## calcium zinc germanide (Ca5Zn4Ge) in P4/mmm, no. 123, (110) facet, 5.1 Å film
PBEsol results
E_surf: 0.7 J/m²

## ZrMnGe in I4/mmm
PET-OMat-S (machine-learned potential) results
remark: without LO-TO splitting
highest Γ-point phonon frequency: 284 cm⁻¹